Relaxed structures from a DFT study of N on O's site near the interface of SiO2 on Si3N4

They can include metastable forms and reference structures, such as a clean host or a free molecule. Learned potentials proposed many of the starting structures, and made any amorphous part.

A periodic cell (H11N82O74Si97, net moment 1 μB), relaxed in r2SCAN:
264
Lattice="11.3 0 0 0 11.3 0 0.0291 0.0511 25.4063" pbc="T T T"
O 8.555 8.949 0.147
N 1.903 6.451 0.192
O 6.399 10.189 0.158
O 9.045 5.961 0.342
Si 7.006 8.687 0.299
Si 3.273 9.784 0.299
O 10.673 10.633 0.25
N 10.818 7.886 0.414
Si 9.709 2.237 0.579
O 11.166 2.911 0.789
N 1.752 9.27 0.843
Si 1.254 2.008 0.897
O 5.118 6.043 0.882
N 4.302 8.489 0.887
Si 3.574 3.905 1.149
Si 6.191 4.855 1.059
N 3.836 11.198 1.089
N 8.402 3.097 1.212
Si 5.567 10.958 1.272
Si 10.101 6.635 1.366
O 2.638 2.612 1.463
N 6.32 1.097 1.559
N 5.159 3.57 1.682
N 9.344 0.864 1.775
Si 1.632 6.123 1.8
Si 10.736 11.148 1.812
N 11.287 5.518 1.945
N 6.733 8.046 1.907
Si 7.848 1.605 1.999
N 0.773 0.932 2.15
N 2.816 4.978 2.246
N 7.215 5.295 2.406
Si 5.133 8.512 2.427
Si 1.386 9.187 2.525
Si 5.581 2.217 2.668
Si 8.132 3.892 2.704
N 11.067 9.803 2.814
N 5.294 10.153 2.837
Si 7.487 6.927 2.936
N 9.238 7.084 2.927
H 10.342 9.098 2.889
Si 3.815 11.071 2.869
N 1.558 7.536 3.006
N 7.167 2.571 3.35
Si 11.077 4.64 3.392
H 3.715 6.974 3.457
N 2.45 10.195 3.485
N 4.352 1.333 3.593
N 0.974 3.449 3.681
N 9.563 3.887 3.677
N 4.504 7.547 3.724
H 9.765 1.538 3.816
Si 0.784 1.72 3.761
Si 2.496 4.266 3.758
N 10.536 1.318 4.428
Si 9.769 6.736 4.55
N 11.258 5.99 4.629
Si 1.441 6.924 4.647
N 6.931 7.219 4.624
N 2.525 5.683 4.668
N 2.003 1.147 4.879
N 3.491 3.533 4.963
Si 3.571 1.874 5.077
Si 1.938 10.714 5.062
H 7.434 2.399 5.163
Si 5.309 7.164 5.181
N 8.614 5.506 5.283
Si 9.105 3.873 5.362
Si 10.335 0.301 5.741
N 0.374 10.395 5.657
N 8.077 2.649 5.928
Si 3.342 4.979 5.931
N 9.336 7.765 5.88
N 4.907 5.649 6.049
Si 7.879 6.819 6.008
N 1.914 7.689 6.17
N 3.103 10.137 6.229
H 10.989 4.845 6.253
N 8.957 10.678 6.259
H 5.569 10.666 6.442
N 10.259 4.207 6.572
N 5.127 8.257 6.558
N 4.196 1.533 6.677
Si 3.401 8.514 6.775
Si 9.343 9.093 6.907
Si 4.291 11.131 6.974
N 10.774 0.855 7.276
N 2.287 5.159 7.336
Si 0.401 10.637 7.358
Si 7.473 2.463 7.531
Si 5.817 5.253 7.466
N 7.047 6.532 7.452
N 6.084 3.525 7.653
Si 1.85 6.796 7.705
N 7.733 9.15 7.745
Si 8.007 10.89 7.741
N 6.813 0.852 7.921
Si 6.361 8.126 7.884
N 10.794 9.3 7.955
Si 4.681 2.536 8.089
N 1.646 0.205 8.166
N 0.585 3.163 8.244
Si 10.256 3.786 8.23
N 3.195 7.675 8.309
Si 0.536 1.486 8.408
N 8.936 2.709 8.484
Si 1.975 4.069 8.611
N 4.218 10.834 8.704
N 3.266 3.074 8.881
N 4.913 5.523 8.876
N 0.605 6.958 8.916
Si 5.667 0.353 9.248
N 8.894 11.161 9.191
Si 0.252 8.605 9.313
N 10.21 4.891 9.522
Si 4.301 7.001 9.463
N 5.625 8.13 9.485
Si 2.599 10.956 9.461
Si 9.393 1.468 9.602
H 5.279 4.965 9.641
N 5.1 1.847 9.713
N 1.697 9.533 9.894
N 11.085 1.305 9.974
H 9.347 4.904 10.046
N 1.703 4.822 10.146
Si 0.249 5.749 10.173
N 6.464 10.619 10.305
Si 3.566 2.282 10.429
N 2.409 0.984 10.689
Si 8.049 11.153 10.681
N 10.883 8.664 10.9
Si 5.85 9.115 10.881
N 8.406 1.564 10.977
H 8.77 7.032 11.012
N 3.853 6.476 11.061
Si 0.613 0.872 11.402
Si 2.912 5.002 11.359
Si 1.151 9.203 11.491
N 3.652 3.459 11.727
N 11.141 6.227 11.805
Si 9.934 7.512 11.771
O 7.032 8.706 11.95
N 4.451 9.129 11.957
N 0.896 10.681 12.277
N 8.664 10.744 12.252
Si 3.736 7.6 12.377
N 2.002 7.99 12.425
Si 9.018 1.165 12.507
N 10.712 1.598 12.617
O 2.191 5.384 12.775
Si 1.106 6.579 12.93
Si 7.407 9.904 13.031
O 5.54 4.674 13.117
N 6.036 11.016 13.062
Si 4.437 3.477 13.323
N 9.529 8.053 13.351
Si 4.562 10.192 13.376
O 5.292 2.159 13.644
H 10.154 8.805 13.635
O 3.176 11.021 13.598
O 7.954 1.637 13.663
Si 1.586 10.726 13.835
N 4.556 7.011 13.862
Si 6.442 1.102 13.988
Si 5.873 5.89 14.132
O 7.333 6.651 14.069
Si 11.287 1.905 14.183
O 1.014 3.144 14.224
O 0.735 6.822 14.496
O 0.827 0.584 14.632
O 3.466 3.671 14.64
Si 8.329 7.859 14.581
O 1.246 9.393 14.653
N 7.537 9.392 14.668
N 4.82 9.507 14.96
O 10.106 2.175 15.242
Si 2.081 3.338 15.449
Si 4.399 7.906 15.352
O 6.383 0.481 15.5
Si 1.357 7.996 15.452
O 5.941 5.132 15.588
Si 6.273 10.14 15.672
O 2.887 7.704 15.844
O 9.009 7.71 16.033
O 2.124 1.931 16.294
O 1.48 4.522 16.424
O 5.398 7.355 16.531
Si 10.068 2.072 16.863
O 10.309 5.708 16.903
O 0.625 8.154 16.872
Si 6.105 5.937 16.997
Si 1.39 0.839 17.321
O 11.065 0.857 17.259
O 8.516 2.042 17.276
Si 9.15 6.751 17.332
O 6.195 9.886 17.273
O 1.733 10.526 17.302
Si 0.184 4.724 17.431
O 7.652 6.109 17.468
O 10.764 3.308 17.595
Si 1.049 9.229 18.036
O 5.34 5.184 18.194
O 4.379 2.726 18.369
O 4.255 0.042 18.561
O 6.715 0.73 18.613
Si 5.764 10.756 18.589
O 2.013 1.368 18.71
Si 7.73 1.946 18.693
O 9.559 7.485 18.733
O 10.944 9.696 18.691
O 0.595 5.216 18.891
Si 3.595 1.452 19.041
O 6.871 3.263 19.106
Si 5.325 3.839 19.122
O 1.98 8.459 19.135
Si 9.889 8.848 19.58
O 8.884 1.537 19.741
O 8.481 9.589 19.822
O 5.956 9.914 19.966
O 3.776 6.761 20.312
Si 0.781 5.028 20.492
Si 2.402 7.609 20.474
O 3.66 1.753 20.612
O 1.908 3.876 20.645
N 4.657 4.201 20.686
O 1.245 6.538 20.927
Si 7.289 9.873 20.896
O 10.601 8.795 21.053
Si 8.898 1.025 21.275
Si 3.287 3.222 21.256
O 10.702 4.563 21.277
Si 4.43 5.754 21.435
O 7.599 0.05 21.553
O 10.171 0.084 21.574
O 2.774 8.667 21.654
O 7.186 8.703 22.014
O 8.996 2.435 22.074
O 5.756 6.468 22.058
Si 10.801 10.013 22.14
O 1.048 10.409 22.443
Si 10.139 3.546 22.452
O 3.315 5.287 22.529
O 2.889 2.683 22.735
O 0.111 2.647 22.87
Si 6.803 7.38 22.901
Si 2.161 9.352 22.966
O 8.121 6.466 23.221
O 10.063 9.48 23.482
Si 1.537 2.938 23.577
O 9.442 4.334 23.713
O 1.264 8.246 23.743
O 1.442 4.525 23.959
O 3.8 6.897 24.095
O 3.244 9.916 24.057
Si 2.796 5.519 24.172
Si 8.403 5.376 24.402
N 6.278 7.814 24.483
H 9.554 1.761 24.637
O 1.608 1.786 24.752
O 3.669 4.393 25.026
O 6.984 4.796 25.005
Si 10.071 9.3 25.082
Si 4.825 7.292 25.235
Si 1.18 7.964 25.324

A periodic cell (H11N82O74Si97, net moment 1 μB), relaxed in r2SCAN:
264
Lattice="11.3 0 0 0 11.3 0 0.0291 0.0511 25.4063" pbc="T T T"
O 8.514 8.928 0.059
O 6.366 10.183 0.142
N 1.806 6.436 0.217
O 9.075 5.941 0.328
Si 6.971 8.681 0.285
Si 3.287 9.782 0.307
O 10.653 10.629 0.256
N 10.784 7.897 0.396
Si 9.706 2.264 0.594
O 11.177 2.929 0.78
Si 1.26 2.02 0.896
O 5.114 6.004 0.865
N 4.279 8.468 0.915
N 1.759 9.258 0.851
Si 6.223 4.843 1.068
N 3.841 11.2 1.083
N 8.409 3.129 1.243
Si 3.587 3.918 1.16
Si 5.579 10.976 1.273
Si 10.076 6.653 1.379
O 2.641 2.633 1.456
N 6.34 1.108 1.558
N 5.168 3.57 1.677
N 9.346 0.882 1.756
Si 10.728 11.168 1.823
N 0.009 5.549 1.937
Si 1.64 6.167 1.914
N 6.721 8.038 1.883
Si 7.861 1.63 2.021
N 0.791 0.928 2.13
N 2.831 5.005 2.251
N 7.221 5.311 2.409
Si 5.143 8.524 2.45
Si 1.387 9.209 2.551
Si 5.594 2.221 2.676
Si 8.144 3.917 2.758
N 11.071 9.811 2.805
N 5.307 10.168 2.828
N 9.24 7.113 2.896
H 10.344 9.114 2.935
Si 3.826 11.083 2.872
Si 7.478 6.946 2.962
N 1.566 7.56 3.048
N 7.166 2.584 3.364
Si 11.089 4.617 3.397
H 3.65 7.067 3.495
N 2.464 10.204 3.484
N 4.361 1.341 3.587
N 1.003 3.437 3.652
N 9.599 3.852 3.692
N 4.484 7.577 3.733
Si 0.806 1.706 3.76
Si 2.513 4.265 3.77
H 9.806 1.806 4.01
N 10.565 1.271 4.402
Si 9.739 6.697 4.532
N 11.251 5.982 4.595
N 6.902 7.358 4.602
N 2.517 5.682 4.677
Si 1.424 6.916 4.699
N 2.029 1.142 4.872
N 3.512 3.538 4.963
Si 3.591 1.877 5.086
N 8.526 5.525 5.111
Si 1.958 10.714 5.078
H 7.464 2.457 5.179
Si 5.314 7.212 5.184
Si 9.117 3.981 5.418
N 0.391 10.39 5.649
Si 10.35 0.296 5.747
N 8.122 2.688 5.934
Si 3.361 4.987 5.939
Si 7.864 6.806 5.936
N 9.346 7.743 5.856
N 4.921 5.664 6.031
N 1.912 7.677 6.203
N 3.121 10.122 6.227
H 10.995 4.875 6.333
N 8.98 10.661 6.254
H 5.591 10.669 6.407
N 10.277 4.215 6.609
N 5.124 8.265 6.585
N 4.216 1.525 6.675
Si 3.408 8.505 6.809
Si 9.351 9.062 6.887
Si 4.32 11.118 6.963
N 10.793 0.832 7.287
N 2.312 5.142 7.345
Si 5.842 5.248 7.441
N 7.066 6.522 7.41
Si 0.409 10.613 7.359
Si 7.517 2.459 7.529
N 6.113 3.517 7.643
Si 1.865 6.77 7.735
N 7.75 9.135 7.736
Si 8.032 10.872 7.735
N 6.841 0.839 7.912
Si 6.384 8.107 7.876
N 10.81 9.269 7.946
Si 4.722 2.527 8.092
N 1.669 0.17 8.159
Si 10.309 3.748 8.219
N 0.642 3.118 8.279
N 3.206 7.656 8.333
Si 0.568 1.457 8.418
N 8.972 2.679 8.491
Si 2.007 4.038 8.621
N 4.248 10.815 8.691
N 3.317 3.069 8.89
N 4.945 5.512 8.859
N 0.614 6.93 8.932
Si 5.7 0.333 9.239
N 8.913 11.133 9.19
Si 0.263 8.581 9.313
Si 4.332 6.98 9.465
N 5.654 8.108 9.485
Si 2.625 10.93 9.453
Si 9.42 1.438 9.6
N 10.258 4.825 9.55
H 5.312 4.945 9.616
N 5.138 1.825 9.712
N 1.716 9.512 9.895
N 11.106 1.249 9.979
H 9.39 4.831 10.066
N 1.746 4.812 10.151
Si 0.274 5.709 10.184
N 6.486 10.599 10.308
Si 3.602 2.259 10.425
N 2.442 0.959 10.681
Si 8.074 11.127 10.678
N 10.907 8.642 10.907
Si 5.877 9.093 10.876
N 8.431 1.536 10.979
H 8.799 7.002 11.021
N 3.898 6.451 11.068
Si 0.643 0.84 11.396
Si 2.949 4.98 11.361
Si 1.178 9.178 11.49
N 3.687 3.433 11.73
N 11.171 6.201 11.818
Si 9.965 7.483 11.775
O 7.055 8.68 11.951
N 4.478 9.109 11.959
N 0.93 10.656 12.282
N 8.692 10.714 12.25
Si 3.767 7.578 12.375
N 2.033 7.966 12.428
Si 9.047 1.135 12.503
N 10.741 1.566 12.617
O 2.232 5.363 12.781
Si 1.14 6.554 12.93
Si 7.434 9.88 13.026
O 5.576 4.652 13.118
N 6.065 10.994 13.068
Si 4.474 3.454 13.318
N 9.561 8.03 13.356
Si 4.589 10.173 13.374
H 10.17 8.802 13.622
O 3.207 11.007 13.608
O 7.992 1.605 13.671
O 5.33 2.14 13.654
Si 1.617 10.704 13.837
N 4.588 6.989 13.866
Si 6.477 1.079 13.99
Si 5.905 5.869 14.128
O 7.366 6.627 14.076
Si 0.02 1.88 14.174
O 1.059 3.111 14.205
O 0.772 6.796 14.501
O 0.851 0.557 14.642
O 3.506 3.652 14.643
Si 8.36 7.84 14.579
O 1.287 9.371 14.662
N 7.566 9.37 14.665
N 4.846 9.486 14.962
O 10.149 2.179 15.24
Si 2.116 3.315 15.432
Si 4.43 7.885 15.351
O 6.414 0.458 15.505
Si 1.393 7.97 15.45
O 5.971 5.111 15.588
Si 6.303 10.117 15.662
O 2.921 7.679 15.856
O 9.028 7.695 16.041
O 2.156 1.913 16.29
O 1.499 4.492 16.409
O 5.428 7.337 16.536
Si 10.096 2.061 16.855
O 10.331 5.686 16.897
O 0.655 8.127 16.872
Si 6.134 5.919 16.991
Si 1.411 0.82 17.303
O 11.088 0.843 17.255
O 8.54 2.024 17.258
Si 9.173 6.729 17.329
O 6.234 9.86 17.268
O 1.753 10.507 17.296
Si 0.209 4.702 17.415
O 7.678 6.084 17.478
O 10.783 3.292 17.61
Si 1.066 9.213 18.025
O 5.363 5.163 18.189
O 4.403 2.696 18.36
O 4.28 11.311 18.543
O 6.736 0.711 18.61
Si 5.794 10.731 18.573
O 2.036 1.342 18.7
Si 7.755 1.924 18.671
O 9.585 7.458 18.736
O 10.959 9.678 18.677
O 0.635 5.208 18.871
Si 3.618 1.417 19.019
O 6.896 3.24 19.092
Si 5.352 3.811 19.098
O 1.992 8.458 19.145
Si 9.911 8.827 19.569
O 8.911 1.521 19.721
O 8.501 9.563 19.823
O 5.977 9.899 19.959
O 3.793 6.741 20.277
Si 0.801 5.013 20.467
Si 2.42 7.592 20.464
O 3.678 1.715 20.596
O 1.935 3.868 20.638
N 4.677 4.173 20.667
O 1.272 6.515 20.925
Si 7.308 9.862 20.889
O 10.629 8.785 21.043
Si 3.307 3.183 21.219
O 10.72 4.547 21.248
Si 8.922 1.014 21.254
Si 4.468 5.738 21.382
O 7.627 11.339 21.542
O 10.205 0.086 21.551
O 2.807 8.62 21.671
O 5.76 6.47 22.045
O 7.191 8.705 22.02
O 9.007 2.427 22.052
Si 10.827 10.013 22.117
Si 10.143 3.542 22.426
O 1.081 10.396 22.416
O 3.38 5.317 22.519
O 2.905 2.697 22.718
O 0.117 2.64 22.848
Si 6.8 7.383 22.898
Si 2.181 9.339 22.958
O 8.117 6.481 23.234
O 10.086 9.499 23.464
Si 1.54 2.921 23.552
O 9.449 4.346 23.674
O 1.264 8.247 23.743
O 1.443 4.533 23.904
Si 2.826 5.434 24.093
O 3.253 9.896 24.062
O 3.647 6.899 24.237
Si 8.414 5.372 24.396
N 6.217 7.81 24.462
H 9.546 1.817 24.64
O 1.621 1.803 24.745
O 3.656 4.369 25.017
O 6.995 4.795 24.996
Si 10.037 9.32 25.061
Si 4.812 7.279 25.274
Si 1.122 8.029 25.321

A periodic cell (H11N82O74Si97, charge -1), relaxed in r2SCAN:
264
Lattice="11.3 0 0 0 11.3 0 0.0291 0.0511 25.4063" pbc="T T T"
O 6.306 10.163 0.144
Si 6.88 8.643 0.245
N 1.791 6.478 0.335
Si 3.209 9.741 0.299
O 10.521 10.603 0.308
O 8.99 5.908 0.357
N 10.718 7.876 0.419
Si 9.627 2.263 0.672
O 4.994 5.951 0.804
N 4.186 8.385 0.819
O 11.077 2.955 0.937
N 1.671 9.274 0.87
Si 1.152 2.027 1.04
Si 6.119 4.821 1.079
N 3.77 11.16 1.085
N 8.301 3.106 1.287
Si 3.476 3.845 1.314
Si 5.504 10.929 1.28
Si 10.005 6.624 1.391
N 6.26 1.058 1.615
O 2.552 2.553 1.662
N 5.083 3.533 1.729
N 9.258 0.872 1.817
N 6.632 7.989 1.838
Si 10.622 11.135 1.869
N 11.2 5.516 1.993
Si 1.523 6.14 1.951
Si 7.773 1.606 2.069
N 0.677 0.894 2.209
N 2.714 4.974 2.334
N 7.109 5.296 2.432
Si 5.031 8.434 2.371
Si 1.3 9.197 2.564
Si 5.515 2.175 2.722
Si 8.035 3.905 2.794
N 10.978 9.78 2.847
N 5.202 10.074 2.803
Si 7.395 6.939 2.948
N 9.152 7.115 2.896
H 10.265 9.061 2.929
Si 3.75 11.031 2.877
N 1.474 7.549 3.072
N 7.075 2.56 3.412
Si 10.98 4.62 3.442
H 3.624 6.902 3.465
N 2.379 10.189 3.504
N 4.3 1.279 3.629
N 0.879 3.432 3.74
N 9.492 3.85 3.729
N 4.405 7.499 3.689
Si 0.707 1.7 3.82
Si 2.384 4.25 3.845
H 9.717 1.846 4.075
N 10.465 1.283 4.447
Si 9.659 6.72 4.53
N 11.163 5.996 4.639
N 6.829 7.382 4.586
N 2.419 5.674 4.735
Si 1.342 6.923 4.718
N 1.953 1.143 4.904
N 3.433 3.527 4.993
Si 3.52 1.864 5.103
N 8.444 5.55 5.121
Si 1.891 10.715 5.09
H 7.416 2.457 5.202
Si 5.244 7.212 5.157
Si 9.035 4.013 5.449
N 0.327 10.402 5.667
Si 10.283 0.305 5.776
N 9.271 7.776 5.85
Si 7.79 6.841 5.925
N 8.069 2.702 5.958
Si 3.309 4.988 5.961
N 4.871 5.665 6.022
N 1.849 7.7 6.213
N 3.073 10.139 6.231
N 8.919 10.678 6.275
H 10.867 4.976 6.361
H 5.555 10.676 6.401
N 10.186 4.28 6.646
N 5.066 8.274 6.558
N 4.175 1.532 6.682
Si 3.353 8.52 6.796
Si 9.296 9.08 6.896
Si 4.285 11.127 6.96
N 10.741 0.848 7.309
N 2.279 5.164 7.374
Si 5.797 5.266 7.433
N 7.009 6.549 7.404
Si 0.362 10.634 7.374
Si 7.473 2.481 7.549
N 6.067 3.537 7.648
Si 1.825 6.789 7.741
N 7.699 9.157 7.751
Si 7.987 10.892 7.755
N 6.801 0.863 7.916
Si 6.33 8.132 7.859
N 10.762 9.284 7.952
N 1.636 0.2 8.147
Si 4.676 2.545 8.087
Si 10.257 3.785 8.241
N 0.591 3.148 8.274
N 3.166 7.683 8.324
Si 0.534 1.485 8.414
N 8.93 2.707 8.509
Si 1.96 4.057 8.634
N 4.222 10.835 8.689
N 4.905 5.537 8.85
N 3.269 3.083 8.884
N 0.581 6.946 8.943
Si 5.667 0.364 9.236
N 8.88 11.166 9.197
Si 0.24 8.602 9.304
Si 4.296 7.009 9.444
Si 2.601 10.958 9.436
N 5.617 8.141 9.469
Si 9.406 1.463 9.605
N 10.222 4.85 9.586
H 5.269 4.974 9.611
N 5.103 1.853 9.708
N 1.699 9.538 9.869
N 11.092 1.263 9.977
H 9.364 4.839 10.119
N 1.706 4.822 10.168
Si 0.245 5.733 10.208
N 6.47 10.643 10.298
Si 3.573 2.29 10.423
N 2.421 0.984 10.67
Si 8.053 11.175 10.69
N 10.903 8.683 10.893
Si 5.865 9.136 10.85
N 8.439 1.577 11
N 3.859 6.487 11.033
H 8.795 7.051 11.044
Si 0.651 0.855 11.385
Si 2.926 5.012 11.357
Si 1.178 9.204 11.47
N 3.675 3.47 11.714
N 11.161 6.247 11.84
Si 9.971 7.542 11.775
O 7.044 8.74 11.93
N 4.462 9.175 11.911
N 8.706 10.748 12.242
Si 3.767 7.632 12.321
N 0.955 10.668 12.28
N 2.034 8 12.397
Si 9.085 1.161 12.512
N 10.787 1.59 12.605
O 2.224 5.402 12.782
O 5.619 4.74 12.908
Si 1.147 6.604 12.941
Si 7.436 9.93 13.017
N 6.089 11.059 13.037
Si 4.545 3.54 13.261
N 9.621 8.166 13.328
Si 4.611 10.24 13.325
H 10.199 8.974 13.536
O 3.264 11.128 13.529
O 5.424 2.24 13.594
O 8.049 1.619 13.701
N 4.663 7.042 13.741
Si 1.704 10.736 13.812
Si 6.03 5.957 13.903
O 7.473 6.757 13.86
Si 6.509 1.134 13.979
Si 0.132 1.884 14.142
O 1.245 3.045 14.16
O 0.827 6.869 14.517
Si 8.42 7.932 14.532
O 0.901 0.542 14.632
O 3.62 3.754 14.617
O 1.529 9.404 14.675
N 7.569 9.432 14.662
N 4.846 9.528 14.898
O 10.291 2.214 15.211
Si 4.524 7.894 15.245
O 6.238 5.145 15.291
Si 2.272 3.268 15.419
O 6.38 0.511 15.485
Si 1.532 8.002 15.467
Si 6.277 10.169 15.656
O 3.051 7.596 15.821
O 9.131 7.743 15.963
O 2.467 1.84 16.215
O 5.646 7.367 16.307
O 1.507 4.316 16.445
Si 6.321 5.916 16.719
Si 10.266 1.96 16.808
O 10.493 5.753 16.821
O 0.821 8.224 16.886
O 8.801 1.425 17.132
O 0.135 0.949 17.244
Si 9.297 6.759 17.242
O 7.819 6.087 17.329
O 6.13 9.925 17.255
Si 1.739 0.879 17.367
Si 0.2 4.632 17.412
O 1.997 10.55 17.467
O 10.571 3.329 17.579
O 5.433 5.059 17.69
Si 1.234 9.241 18.104
O 4.736 2.736 18.346
O 7.295 3.206 18.369
Si 7.973 1.764 18.481
O 9.686 7.494 18.649
Si 5.831 10.746 18.639
O 6.87 0.643 18.696
O 2.292 1.567 18.718
O 11.103 9.699 18.724
O 4.382 0.136 18.801
Si 5.843 3.903 18.785
O 0.598 5.1 18.89
Si 3.864 1.652 19.137
O 2.103 8.393 19.194
Si 9.992 8.834 19.535
O 9.043 1.518 19.675
O 8.572 9.56 19.767
O 6.042 9.805 19.948
O 3.861 6.566 20.193
N 5.905 4.559 20.258
Si 0.754 4.972 20.497
Si 2.546 7.448 20.472
O 3.913 2.109 20.683
O 1.83 3.792 20.72
O 1.324 6.442 20.926
Si 7.385 9.833 20.857
Si 4.916 5.57 21.043
O 10.622 8.743 21.045
Si 8.965 1.003 21.202
O 10.657 4.559 21.284
Si 3.166 3.285 21.503
O 7.675 11.326 21.475
O 10.242 0.07 21.57
O 2.881 8.465 21.712
O 8.966 2.404 22.02
O 3.93 4.618 21.996
O 5.695 6.62 22.034
O 7.304 8.727 22.038
Si 10.839 9.972 22.113
Si 10.035 3.557 22.438
O 1.114 10.279 22.369
O 2.674 2.485 22.812
Si 6.787 7.412 22.866
Si 2.186 9.211 22.944
O 11.276 2.685 22.989
O 8.073 6.49 23.273
O 10.121 9.48 23.48
Si 1.405 2.943 23.653
O 9.323 4.324 23.691
O 1.43 4.625 23.762
O 1.266 8.156 23.78
O 3.669 6.581 24.015
O 3.213 9.833 24.058
Si 8.318 5.365 24.417
N 6.125 7.804 24.412
Si 2.543 5.514 24.554
H 9.531 1.823 24.711
O 1.492 1.882 24.891
O 6.91 4.769 25.023
Si 4.708 7.188 25.13
Si 9.967 9.284 25.069
O 3.368 4.258 25.175
Si 1.073 7.995 25.368
O 8.453 8.919 25.38
